Simulation summary

DD-RSH-CAM with spin-orbit coupling run on ZnRh₂O₄ (space group Fd3̄m, no. 227) finished: calculated DD-RSH-CAM minimum direct gap minus fundamental gap = 0.00 eV
r2SCAN run on Ho4NiRh3 (space group Pmmm) finished: mass per unit volume = 11.14 g/cm^3, signed distance to the hull of all other phases (positive above) = 17 meV per atom, DOS(EF) = 0.50 per eV per atom
r2SCAN run on L21 Co₂ZnGe, (110) facet finished: surface energy γ = 1.49 J/m^2
r²SCAN+U run on Ni₂Mn₃O₈ (space group C2/m, no. 12), (100) facet finished: valence band maximum below the vacuum level = 5.91 eV
r2SCAN run on CaB₄ (space group P4/mbm, no. 127), (110) facet finished: surface energy γ = 2.20 J/m^2
r²SCAN+U run on LiTiVO₄ (space group P4₃22, no. 95) finished: mass per unit volume = 3.85 g/cm^3, signed distance to the hull of all other phases (positive above) = -6 meV per atom
HSE06 run on Ba₃Y₂Cu₂PtO₁₀ (space group C2/m, no. 12) finished: formation energy = -2.26 eV atom⁻¹
G₀W₀@r²SCAN (with r²SCAN's spin-orbit coupling added) run on cubic perovskite BaZrO₃ finished: calculated smallest direct gap from G0W0 with spin-orbit coupling = 5.42 eV, calculated Eg,dir − Eg (G0W0+SOC) = 0.27 eV
r2SCAN run on Fe₆Al₂B (space group P6̄2m, no. 189) finished: K0 = 153 GPa
HSE06 run on MgCd3Te4 (space group Amm2) finished: calculated band-gap energy = 1.83 eV
r2SCAN run on Nb₆PdPt (space group Pm3̄, no. 200) finished: shear elastic modulus = 85 GPa, elastic modulus (E) = 223 GPa
r2SCAN run on Ti₃MoB₄ (space group Pm, no. 6) finished: formation energy = -0.88 eV atom⁻¹
r²SCAN+rVV10 run on Sr₂Cu(OH)₆ (space group P2₁/c, no. 14) finished: formation energy = -1.69 eV atom⁻¹
r²SCAN+rVV10 run on ScSbS₃ (space group P2₁/m, no. 11) finished: calculated band-gap energy = 0.89 eV
r2SCAN run on Lu₄Zr₃O₁₂ (space group P1̄, no. 2), (12̄0) facet finished: surface energy γ = 1.15 J/m^2
r2SCAN run on Ni6SnTe2 (space group I4mm) finished: formation energy = -0.14 eV atom⁻¹
r2SCAN run on PtSnTe (space group P2₁3, no. 198) finished: K0 = 107 GPa
r2SCAN run on Pr₂Mo₄O₁₅ (space group P1̄, no. 2), (101) facet (remark: 4f levels left out) finished: valence band maximum below the vacuum level = 7.59 eV
r²SCAN+rVV10 run on Ba₃SiI₂ (space group Fddd, no. 70) finished: shear elastic modulus = 13 GPa, elastic modulus (E) = 32 GPa
HSE06 run on cubic perovskite RbGeI₃ finished: calculated band-gap energy = 0.77 eV
r2SCAN run on Sc₃Al₅O₁₂ (space group Ia3̄d, no. 230), (100) facet finished: surface energy γ = 1.74 J/m^2
r²SCAN with spin-orbit coupling, by independent particles and with the shift to HSE06's gap, at 589 nm run on rhombohedral BiAlO3 (space group R3c), gap: HSE06, wavelength: 589, thickness: 500 finished: real part of the refractive index at 589 nm including spin-orbit effects (provided the direct gap exceeds the photon energy) = 2.48, Δn at 589 nm (with SOC, for hν < direct Eg) = 0.086
HSE06 run on C₆H₇O₂N₃ (space group P2₁2₁2₁, no. 19) finished: calculated direct gap Eg^dir = 2.34 eV
r2SCAN run on SmMn7O12 (space group Im-3) finished: V/N = 10.2 Å3/atom